Relaxed structures from a DFT study of Sn on Ga's site at the Ga core of the Frank partial of vacancy type in GaAs (F-43m)

They can include metastable forms and reference structures, such as a clean host or a free molecule. Learned potentials proposed many of the starting structures, and made any amorphous part.

The defect in the dipole's cell (As308Ga307Sn, charge -1), relaxed in r2SCAN:
616
Lattice="21.3215 -21.2769 -1.8854 20.0624 21.2769 1.9412 0 0 16.0337" pbc="T T T"
Ga 26.293 -11.023 0.029
As 26.301 -8.563 0.036
Ga 28.547 -7.564 0.007
As 33.094 -7.514 0.006
Ga 7.86 -6.635 0.041
Ga 35.274 -6.278 0.043
As 28.496 -5.144 0.019
Ga 24.021 -4.517 0.043
As 7.909 -4.166 0.03
Ga 30.592 -3.906 -0.037
As 35.279 -3.744 0.041
Ga 10.273 -3.613 -0.031
Ga 3.349 -2.954 0.028
Ga 37.633 -2.851 0.05
As 24.162 -2.087 0.044
Ga 26.476 -1.238 -0.003
As 3.494 -0.469 0.04
As 37.71 -0.352 0.043
As 19.105 -18.339 0.086
Ga 21.491 -17.575 0.09
As 21.585 -15.112 0.071
Ga 23.942 -14.329 0.059
Ga 16.965 -14.07 0.073
As 23.973 -11.866 0.051
As 17.012 -11.611 0.069
Ga 19.357 -10.931 0.064
Ga 12.427 -10.393 0.075
As 19.386 -8.484 0.064
As 12.443 -7.939 0.088
Ga 21.709 -7.74 0.055
Ga 14.812 -7.383 0.06
As 21.718 -5.295 0.058
As 14.844 -4.953 0.063
Ga 17.191 -4.326 0.072
As 17.245 -1.909 0.098
Ga 19.562 -1.175 0.081
Ga 12.696 -0.593 0.099
Ga 14.958 2.111 0.221
Ga 30.286 -1.613 0.507
As 12.601 1.737 0.874
Ga 9.474 7.564 1.786
As 7.358 6.184 1.938
As 14.097 7.642 1.923
As 9.532 10.019 1.876
As 16.309 11.019 1.948
Ga 11.701 11.292 1.898
Ga 27.458 -14.286 2.034
As 27.472 -11.786 2.041
Ga 29.682 -10.619 2.012
As 29.754 -8.162 2.03
Ga 25.142 -7.775 2.046
Ga 31.928 -6.878 2.022
As 31.912 -4.42 2.009
As 4.501 -3.833 2.03
Ga 6.889 -3.162 2.032
Ga 34.024 -2.986 2.039
As 7.168 -0.649 2.022
As 34.052 -0.293 2.031
Ga 4.809 0.321 2.019
Ga 38.95 0.456 2.045
Ga 31.942 1.187 2.013
Ga 25.315 1.934 2.044
As 4.966 2.821 2.009
Ga 7.374 3.61 2.017
As 32.203 3.628 2.01
Ga 34.586 4.092 2.016
As 25.313 4.347 2.026
As 18.542 4.52 2.046
Ga 27.658 4.923 2.015
Ga 20.832 5.298 2.029
As 34.676 6.567 2.008
As 27.726 7.36 2
As 20.848 7.739 1.993
Ga 30.1 7.878 2.002
Ga 23.163 8.475 1.997
Ga 16.339 8.577 1.963
As 30.121 10.334 1.995
As 23.187 10.92 1.98
Ga 25.525 11.604 1.986
Ga 18.612 11.863 1.962
As 25.559 14.053 1.975
As 18.636 14.32 1.952
Ga 20.974 15.104 1.963
As 21.042 17.565 1.955
As 22.678 -18.405 2.099
Ga 17.936 -17.486 2.089
As 25.117 -15.145 2.066
As 18.064 -15.005 2.077
Ga 20.423 -14.274 2.077
As 20.478 -11.812 2.068
As 13.547 -11.321 2.069
Ga 22.813 -11.044 2.058
Ga 15.9 -10.705 2.073
As 22.834 -8.59 2.058
As 15.922 -8.256 2.075
As 8.954 -7.56 2.053
Ga 18.271 -7.615 2.07
Ga 11.303 -6.958 2.063
As 25.121 -5.332 2.057
As 18.297 -5.18 2.075
As 11.319 -4.475 2.07
Ga 20.613 -4.448 2.066
Ga 27.375 -4.421 2.057
Ga 13.728 -4.112 2.068
As 20.705 -2.013 2.067
As 27.48 -2.002 2.137
As 13.701 -1.718 2.077
Ga 23.027 -1.257 2.058
Ga 16.079 -1.078 2.085
As 22.999 1.173 2.052
As 16.26 1.312 2.096
Ga 18.528 2.09 2.067
Ga 13.998 5.251 2.129
As 11.572 4.739 2.536
Sn 30.007 -1.655 3.081
As 12.746 1.497 3.388
As 10.85 6.876 3.662
Ga 12.902 8.264 3.906
As 12.896 10.692 3.923
As 15.148 14.241 3.939
As 17.5 17.598 3.942
As 19.969 20.878 3.945
Ga 26.277 -11.032 4.048
As 12.444 -7.929 4.044
Ga 28.52 -7.565 4.035
As 33.089 -7.509 4.049
As 35.28 -3.745 4.041
Ga 3.35 -2.957 4.026
As 3.499 -0.473 3.998
As 37.71 -0.352 4.047
Ga 1.16 0.398 3.992
Ga 35.358 0.515 4.015
As 30.594 0.674 4.011
Ga 15.044 2.106 4.03
As 8.553 2.616 4.045
As 35.619 3.057 4.023
Ga 3.746 3.655 3.994
As 28.736 4.125 4.047
As 21.921 4.448 4.04
Ga 31.123 4.516 4.045
Ga 24.231 5.182 4.045
Ga 17.436 5.342 4.048
As 31.206 6.968 4.021
Ga 33.575 7.497 4.018
As 24.274 7.616 4.001
As 17.441 7.775 3.987
Ga 26.613 8.273 3.986
Ga 19.737 8.583 3.997
As 26.639 10.71 3.984
As 19.749 11.032 3.973
Ga 29.011 11.257 3.998
Ga 15.13 11.762 3.95
Ga 22.074 11.795 3.981
As 22.118 14.253 3.969
Ga 24.47 14.97 3.98
Ga 17.463 15.127 3.952
Ga 19.867 18.4 3.953
As 19.107 -18.341 4.097
Ga 21.492 -17.581 4.104
As 21.581 -15.117 4.084
Ga 23.937 -14.337 4.075
Ga 16.944 -14.099 4.079
As 23.962 -11.874 4.065
As 17 -11.635 4.074
Ga 19.346 -10.946 4.073
Ga 12.432 -10.383 4.059
As 26.285 -8.574 4.053
As 19.378 -8.497 4.072
Ga 21.701 -7.751 4.066
Ga 14.809 -7.365 4.085
Ga 7.853 -6.63 4.056
Ga 35.273 -6.278 4.054
As 21.706 -5.308 4.071
As 28.481 -5.166 4.076
As 14.834 -4.929 4.095
Ga 24.005 -4.529 4.073
Ga 17.186 -4.324 4.079
As 7.894 -4.158 4.061
Ga 30.589 -3.961 4.051
Ga 37.633 -2.85 4.056
As 24.068 -2.097 4.111
As 17.243 -1.906 4.067
Ga 19.56 -1.169 4.057
Ga 12.702 -0.787 4.135
Ga 8.243 0.116 4.147
As 26.383 1.131 4.072
As 19.566 1.262 4.096
Ga 21.87 2.011 4.057
As 15.175 4.497 4.089
Ga 10.262 -3.637 4.175
Ga 26.347 -1.256 4.17
Ga 11.029 3.089 4.252
As 10.346 -1.219 4.815
Ga 28.586 1.833 4.816
Ga 9.558 7.327 5.785
As 9.596 9.871 5.829
As 7.347 6.148 5.901
As 13.999 7.51 5.94
Ga 11.696 11.282 5.933
Ga 27.493 -14.308 6.048
As 27.488 -11.803 6.038
Ga 29.718 -10.669 5.956
As 29.775 -8.195 6.007
Ga 31.899 -6.798 6.035
As 4.466 -3.848 6.038
Ga 34.073 -2.959 6.047
As 34.135 -0.338 6.037
Ga 4.662 0.342 6.028
Ga 31.952 0.886 6.042
As 4.95 2.823 5.997
As 32.16 3.433 6.029
Ga 7.374 3.603 6.016
Ga 34.529 4.033 6.028
As 25.341 4.338 6.039
Ga 27.669 5.063 6.029
Ga 20.814 5.289 6.043
As 34.65 6.521 6.022
As 27.707 7.462 6.014
As 20.859 7.732 5.998
Ga 30.1 7.9 6.018
Ga 16.252 8.508 5.981
Ga 23.171 8.478 6.002
As 30.127 10.351 6.007
As 23.188 10.921 5.987
As 16.285 10.972 5.96
Ga 25.53 11.586 5.994
Ga 18.592 11.84 5.973
As 25.558 14.04 5.987
As 18.626 14.304 5.959
Ga 20.967 15.095 5.969
As 21.04 17.559 5.958
As 22.691 -18.404 6.111
Ga 17.931 -17.49 6.097
As 25.136 -15.146 6.075
As 18.056 -15.009 6.086
Ga 20.416 -14.276 6.084
As 20.473 -11.813 6.078
As 13.53 -11.313 6.075
Ga 22.808 -11.042 6.069
Ga 15.891 -10.728 6.078
As 22.834 -8.587 6.07
As 15.917 -8.284 6.077
Ga 25.142 -7.762 6.06
As 8.966 -7.564 6.059
Ga 18.261 -7.629 6.077
Ga 11.352 -7.086 6.076
As 25.132 -5.318 6.075
As 18.28 -5.196 6.082
As 11.404 -4.658 6.083
Ga 20.593 -4.461 6.075
Ga 27.383 -4.375 6.103
As 31.9 -4.286 6.059
Ga 13.739 -4.008 6.101
Ga 6.831 -3.162 6.062
As 20.619 -2.027 6.086
As 13.848 -1.565 6.141
Ga 22.922 -1.263 6.092
Ga 16.197 -1.036 6.085
As 6.92 -0.633 6.083
Ga 38.958 0.453 6.053
As 22.938 1.167 6.066
As 16.058 1.365 6.136
Ga 25.225 1.904 6.067
Ga 18.392 2.105 6.083
As 18.512 4.532 6.071
Ga 13.903 5.064 6.076
As 27.632 -1.966 6.172
As 12.109 3.424 6.386
As 10.378 -1.182 7.341
Ga 28.593 1.808 7.289
As 10.705 6.855 7.841
Ga 29.497 -1.706 7.94
Ga 12.838 8.181 7.94
As 12.885 10.638 7.94
As 15.145 14.234 7.948
As 17.503 17.598 7.948
Ga 26.288 -11.036 8.048
Ga 28.543 -7.619 8.031
As 33.076 -7.472 8.045
As 7.91 -4.163 8.047
Ga 10.273 -3.611 7.985
Ga 3.35 -2.954 8.044
Ga 8.33 0.212 7.962
Ga 1.16 0.399 8.031
As 30.529 0.481 8.012
As 8.583 2.823 8.044
As 35.616 3.043 8.031
Ga 3.767 3.655 8.003
As 28.728 4.113 8.014
As 21.921 4.452 8.045
Ga 31.117 4.48 8.016
Ga 24.227 5.192 8.022
As 31.202 6.943 8.015
Ga 33.563 7.497 8.02
As 24.267 7.623 8.015
As 17.451 7.773 7.981
Ga 26.606 8.276 8.033
Ga 19.745 8.579 7.992
As 26.634 10.71 8.011
As 19.75 11.028 7.978
Ga 29.004 11.259 8.008
Ga 15.114 11.747 7.955
Ga 22.073 11.79 7.988
As 22.109 14.246 7.977
Ga 24.457 14.96 7.984
Ga 17.462 15.124 7.96
Ga 19.875 18.402 7.96
As 19.994 20.881 7.953
As 19.107 -18.342 8.101
Ga 21.491 -17.578 8.106
As 21.582 -15.115 8.087
Ga 23.939 -14.335 8.076
Ga 16.939 -14.103 8.09
As 23.968 -11.873 8.068
As 16.995 -11.637 8.085
Ga 19.341 -10.95 8.082
Ga 12.423 -10.398 8.091
As 26.292 -8.582 8.055
As 19.371 -8.502 8.082
As 12.438 -7.944 8.105
Ga 21.693 -7.756 8.075
Ga 14.807 -7.388 8.076
Ga 7.859 -6.632 8.057
Ga 35.275 -6.27 8.062
As 21.692 -5.315 8.081
As 28.526 -5.219 8.059
As 14.837 -4.958 8.079
Ga 23.988 -4.537 8.078
Ga 17.182 -4.33 8.087
Ga 30.554 -3.855 8.056
As 35.285 -3.742 8.059
Ga 37.639 -2.854 8.066
As 24.018 -2.108 8.104
As 17.216 -1.912 8.11
Ga 26.295 -1.294 8.088
Ga 19.522 -1.172 8.095
Ga 12.699 -0.594 8.113
As 3.496 -0.469 8.057
As 37.713 -0.356 8.06
Ga 35.359 0.508 8.054
As 26.382 1.108 8.055
As 19.562 1.259 8.06
Ga 21.861 2.017 8.067
As 15.117 4.51 8.119
Ga 17.393 5.343 8.081
Ga 14.96 2.108 8.236
Ga 10.731 4.353 8.159
As 12.602 1.736 8.89
Ga 9.476 7.564 9.802
As 14.102 7.635 9.941
As 9.535 10.02 9.89
Ga 11.692 11.32 9.927
Ga 29.692 -10.63 10.031
As 29.768 -8.173 10.049
As 31.896 -4.284 10.043
As 4.502 -3.832 10.047
Ga 6.89 -3.161 10.049
As 7.17 -0.648 10.039
As 34.065 -0.312 10.049
Ga 4.811 0.321 10.036
Ga 31.851 0.966 10.031
As 4.967 2.821 10.025
As 32.149 3.462 10.026
Ga 7.374 3.61 10.033
Ga 34.532 4.025 10.032
As 25.298 4.357 10.044
Ga 27.644 4.925 10.036
Ga 20.829 5.301 10.049
As 7.359 6.184 9.955
As 34.644 6.516 10.024
As 27.72 7.361 10.019
As 20.846 7.741 10.012
Ga 30.095 7.876 10.015
Ga 23.16 8.479 10.016
Ga 16.342 8.575 9.98
As 30.117 10.332 10.01
As 23.186 10.924 9.998
As 16.312 11.017 9.964
Ga 25.524 11.607 10.004
Ga 18.615 11.862 9.979
As 25.559 14.056 9.992
As 18.638 14.319 9.967
Ga 20.976 15.103 9.979
As 21.044 17.564 9.97
As 22.679 -18.405 10.116
Ga 17.937 -17.489 10.103
As 25.117 -15.146 10.083
As 18.062 -15.008 10.093
Ga 20.422 -14.274 10.092
Ga 27.459 -14.288 10.052
As 20.479 -11.811 10.084
As 27.474 -11.789 10.058
As 13.541 -11.33 10.083
Ga 22.815 -11.04 10.074
Ga 15.894 -10.713 10.088
As 22.841 -8.584 10.074
As 15.915 -8.264 10.091
Ga 25.152 -7.755 10.06
As 8.952 -7.558 10.068
Ga 18.262 -7.623 10.086
Ga 11.302 -6.958 10.079
Ga 31.9 -6.791 10.05
As 25.155 -5.307 10.066
As 18.28 -5.189 10.093
As 11.317 -4.475 10.086
Ga 20.592 -4.455 10.084
Ga 27.42 -4.365 10.051
Ga 13.726 -4.113 10.085
Ga 34.055 -2.944 10.055
As 20.627 -2.018 10.092
As 27.733 -1.942 10.063
As 13.695 -1.719 10.096
Ga 22.916 -1.244 10.085
Ga 16.072 -1.079 10.108
Ga 38.955 0.454 10.061
As 22.981 1.183 10.071
As 16.258 1.31 10.115
Ga 25.302 1.948 10.056
Ga 18.525 2.091 10.088
As 18.541 4.52 10.065
Ga 14 5.245 10.146
As 11.573 4.739 10.552
As 12.746 1.497 11.406
As 10.851 6.876 11.678
Ga 12.904 8.261 11.918
As 12.901 10.69 11.933
Ga 28.52 -7.581 12.04
As 33.09 -7.501 12.038
As 28.516 -5.191 12.05
Ga 30.57 -3.867 12.041
Ga 3.35 -2.957 12.043
As 3.5 -0.473 12.015
Ga 1.161 0.398 12.009
Ga 35.368 0.509 12.042
As 35.621 3.048 12.038
Ga 3.747 3.654 12.011
Ga 31.12 4.496 12.028
As 31.203 6.953 12.02
Ga 33.57 7.487 12.029
As 24.271 7.62 12.02
As 17.443 7.774 12.005
Ga 26.61 8.275 12.003
Ga 19.738 8.583 12.017
As 26.638 10.711 12.001
As 19.75 11.032 11.991
Ga 29.009 11.26 12.011
Ga 15.134 11.763 11.965
Ga 22.075 11.796 12
As 15.153 14.241 11.953
As 22.119 14.254 11.987
Ga 24.47 14.971 11.998
Ga 17.468 15.126 11.968
As 17.506 17.595 11.958
Ga 19.871 18.399 11.969
As 19.972 20.876 11.961
As 19.107 -18.341 12.113
Ga 21.492 -17.58 12.12
As 21.581 -15.116 12.099
Ga 23.936 -14.337 12.09
Ga 16.951 -14.092 12.096
As 23.962 -11.874 12.08
As 17.003 -11.629 12.09
Ga 26.276 -11.034 12.062
Ga 19.349 -10.943 12.089
Ga 12.432 -10.383 12.072
As 26.284 -8.577 12.065
As 19.378 -8.496 12.088
As 12.443 -7.929 12.06
Ga 21.7 -7.752 12.079
Ga 14.808 -7.365 12.101
Ga 7.853 -6.631 12.074
Ga 35.279 -6.275 12.067
As 21.701 -5.312 12.081
As 14.831 -4.929 12.114
Ga 23.999 -4.536 12.064
Ga 17.182 -4.324 12.1
As 7.895 -4.158 12.079
As 35.29 -3.745 12.053
Ga 37.641 -2.853 12.071
As 24.04 -2.107 12.058
As 17.229 -1.906 12.097
Ga 26.319 -1.291 12.058
Ga 19.539 -1.166 12.096
As 37.718 -0.355 12.061
As 30.542 0.489 12.058
As 26.386 1.109 12.057
As 19.563 1.264 12.119
Ga 21.866 2.016 12.079
Ga 15.044 2.102 12.05
As 8.553 2.616 12.062
As 28.735 4.109 12.055
As 15.177 4.492 12.107
As 21.917 4.452 12.061
Ga 24.226 5.188 12.065
Ga 17.437 5.341 12.067
Ga 10.263 -3.637 12.193
Ga 29.534 -1.707 12.18
Ga 12.702 -0.787 12.156
Ga 8.243 0.116 12.165
Ga 11.028 3.089 12.268
As 10.346 -1.219 12.835
Ga 28.605 1.806 12.789
Ga 9.56 7.325 13.804
As 7.347 6.148 13.918
As 9.598 9.869 13.851
Ga 11.695 11.287 13.932
Ga 29.716 -10.663 13.978
As 29.771 -8.188 14.023
Ga 31.913 -6.829 14.035
Ga 27.392 -4.365 14.028
As 31.922 -4.337 14.017
As 27.676 -1.956 13.974
As 34.143 -0.335 14.049
Ga 4.662 0.342 14.046
Ga 31.993 0.947 13.999
As 4.949 2.823 14.015
As 32.18 3.474 14.012
Ga 7.374 3.602 14.034
Ga 34.548 4.051 14.037
As 25.349 4.331 14.048
Ga 27.678 5.054 14.042
As 34.659 6.534 14.036
As 14.001 7.506 13.951
As 27.71 7.456 14.025
As 20.86 7.733 14.018
Ga 30.101 7.902 14.018
Ga 16.253 8.508 13.997
Ga 23.172 8.478 14.023
As 30.126 10.352 14.016
As 23.188 10.921 14.006
As 16.286 10.971 13.975
Ga 25.53 11.587 14.011
Ga 18.593 11.84 13.99
As 25.558 14.041 14.005
As 18.628 14.304 13.977
Ga 20.968 15.096 13.987
As 21.041 17.559 13.976
As 22.69 -18.403 14.128
Ga 17.935 -17.483 14.113
As 25.136 -15.145 14.091
As 18.063 -15.001 14.103
Ga 20.422 -14.271 14.101
Ga 27.493 -14.306 14.065
As 20.479 -11.807 14.094
As 27.488 -11.8 14.054
As 13.538 -11.297 14.09
Ga 22.813 -11.037 14.085
Ga 15.9 -10.716 14.094
As 22.84 -8.581 14.083
As 15.924 -8.274 14.093
Ga 25.148 -7.755 14.07
As 8.967 -7.566 14.075
Ga 18.269 -7.62 14.093
Ga 11.352 -7.086 14.092
As 25.141 -5.31 14.067
As 18.289 -5.188 14.099
As 11.404 -4.659 14.101
Ga 20.604 -4.455 14.089
Ga 13.739 -4.008 14.121
As 4.465 -3.848 14.056
Ga 6.831 -3.163 14.08
Ga 34.071 -2.973 14.056
As 20.659 -2.022 14.099
Ga 22.978 -1.267 14.093
Ga 16.197 -1.036 14.118
As 6.919 -0.633 14.1
Ga 38.959 0.454 14.071
As 22.954 1.164 14.078
Ga 25.243 1.895 14.057
Ga 18.392 2.106 14.106
As 18.512 4.532 14.092
Ga 13.903 5.061 14.09
Ga 20.814 5.289 14.066
As 13.847 -1.565 14.165
As 16.058 1.366 14.158
As 12.108 3.423 14.402
Ga 28.62 1.819 15.263
As 10.375 -1.183 15.361
As 10.705 6.853 15.86
Ga 12.839 8.178 15.946
As 12.887 10.633 15.938
Ga 8.328 0.211 15.98
Ga 1.159 0.4 16.049
As 30.665 0.655 16.013
As 35.619 3.058 16.047
Ga 3.766 3.656 16.02
As 28.755 4.118 16.023
Ga 31.137 4.527 16.006
Ga 24.237 5.18 16.036
As 31.21 6.978 16.019
Ga 33.576 7.516 16.033
As 24.273 7.614 16.031
As 17.45 7.775 16
Ga 26.611 8.272 16.047
Ga 19.744 8.581 16.011
As 26.636 10.707 16.026
As 19.749 11.029 15.997
Ga 29.006 11.255 16.023
Ga 15.113 11.746 15.97
Ga 22.073 11.791 16.006
As 15.147 14.234 15.961
As 22.109 14.246 15.995
Ga 24.457 14.959 16.002
Ga 17.463 15.125 15.976
As 17.503 17.598 15.968
Ga 19.875 18.403 15.978
As 19.994 20.881 15.97
Ga 35.356 0.515 16.077
As 26.421 1.145 16.058
As 19.574 1.256 16.077
Ga 21.876 2.009 16.08
As 8.583 2.822 16.062
As 21.929 4.446 16.062
As 15.115 4.513 16.136
Ga 17.391 5.345 16.1
Ga 10.732 4.351 16.177
